Simulation summary

β-Ga2O3 in C2/m, Na on Ga's site, on the 4i site with 6 O neighbours at a mean 1.99 Å / DD-RSH-CAM (remark: the host's gap may be too wide) / (4+/3+) defect level above the top of the valence band: 1.26 eV / (4+/3+) defect level below the bottom of the conduction band: 4.48 eV / (+/-) defect level above the top of the valence band: 1.80 eV / (+/-) defect level below the bottom of the conduction band: 3.94 eV / (-/2-) defect level above the top of the valence band: 2.81 eV / (-/2-) defect level below the bottom of the conduction band: 2.93 eV
a-SiOₓ with x = 1.5 and one extra In atom, averaged over the lowest-energy site in each cell / r²SCAN (remark: not checked against measurements; the glass is a bond-switching model; charge or spin leaves the guest in some cells; a charge between them is left out, as it didn't stay on the guest; inside a band) / (3+/+) defect level above the top of the valence band: -0.83 eV
an extra Fe atom in amorphous SiO2, mean over cells' lowest sites / r2SCAN+rVV10 on r2SCAN geometries (remark: not checked against measurements; a learned potential made the glass; inside a band) / (3+/2+) defect level above the top of the valence band: -0.95 eV
baddeleyite-type hafnium oxide, Br substituting for O, minimum-energy configuration at every charge state / DD-r2SCAN (remark: not checked against measurements) / (+/0) defect level above the top of the valence band: 5.78 eV / linear pressure coefficient of ε(+1/0) − E_VBM: 21 meV/GPa / pressure coefficient of E_C − ε(+1/0): -13 meV/GPa
4H-silicon carbide in P6_3mc, hexagonal, interstitial Ti atom, minimum-energy configuration at every charge state / r²SCAN (remark: the spin is unsure; not checked against measurements) / (+/0) defect level above the top of the valence band: 2.21 eV / linear pressure coefficient of ε(+1/0) − E_VBM: 2 meV/GPa / pressure coefficient of E_C − ε(+1/0): 0 meV/GPa
Nb substituting for W in free-standing monolayer 2H-WS2 / r2SCAN+rVV10 with spin–orbit coupling (remark: a carrier spreads over the cell; such values missed their lab check) / (0/-) defect level above the top of the valence band: 0.43 eV / (0/-) defect level below the bottom of the conduction band: 1.28 eV / absolute (0/-1) transition level (vacuum level = 0): -5.29 eV
alpha-silicon nitride, Ag substituting for Si, Wyckoff 6c, CN = 4 (N), d_avg = 1.74 Å / r2SCAN with HSE06 band edges (remark: less sure for a partly filled d or f shell; the host's gap may be too narrow) / (+/0) defect level above the top of the valence band: 0.73 eV / (+/0) defect level below the bottom of the conduction band: 5.40 eV / (0/-) defect level above the top of the valence band: 1.65 eV / (0/-) defect level below the bottom of the conduction band: 4.48 eV / (-/2-) defect level above the top of the valence band: 2.48 eV / (-/2-) defect level below the bottom of the conduction band: 3.65 eV
α-quartz silica, pair made of Mg substituting for Si and an interstitial H atom, spin state with total moment 1 μB for defect charge +2 and 0 μB for defect charge +1 / r²SCAN (remark: it has rearranged away from the named sites; the same atoms are lower as another defect; one charge would lose its carrier to a band; this method missed its lab check) / (2+/+) defect level above the top of the valence band: -0.30 eV / (2+/+) defect level below the bottom of the conduction band: 6.91 eV
wurtzite cadmium sulfide in P6_3mc, hexagonal, Mo substituting for Cd / r2SCAN+rVV10 with HSE06 band edges (remark: less sure for a partly filled d or f shell) / (2+/+) defect level above the top of the valence band: 1.40 eV / (2+/+) defect level below the bottom of the conduction band: 0.83 eV
B-Ta2O5 in C2/c, Pb on Ta's site / r2SCAN with HSE06 band edges (remark: spin-orbit coupling matters here, and is left out; the host's gap is unsure; the carriers probably lie mostly on the host's atoms; this method missed its lab check) / (-/3-) defect level above the top of the valence band: 3.29 eV / (-/3-) defect level below the bottom of the conduction band: 1.45 eV
hexagonal lanthanum oxide, Zn substituting for La, spin state with total moment 0 μB for defect charge -1 and 1 μB for defect charge -2 / r²SCAN (remark: one charge is never the lowest (negative U); the host itself traps this carrier about as well; this method missed its lab check) / (-/2-) defect level above the top of the valence band: 4.18 eV / (-/2-) defect level below the bottom of the conduction band: 0.05 eV
C on S's site beside C on S's site in the same plane in free-standing monolayer 2H-MoS2 / rev-vdW-DF2 (remark: such values missed their lab check) / (-/2-) defect level above the top of the valence band: 2.38 eV / (-/2-) defect level below the bottom of the conduction band: -0.66 eV / absolute (-1/-2) transition level (vacuum level = 0): -3.78 eV